Calculated properties

diamond cubic Si [Fd-3m], interstitial C next to interstitial F, charge 0, spin 1/2, about Cs symmetry, nucleus: Si with 1 C at 1.87 Å and 3 Si at 2.32 to 2.47 Å, 1.87 Å from the atom with the most spin
functional: r2SCAN on HSE06 geometries
remark: sensitive to the k-mesh; the isotropic part lacks core polarization
isotropic ²⁹Si hyperfine coupling a: 28.2 MHz
axial ²⁹Si hyperfine coupling b (A∥ = a + 2b): 0.69 MHz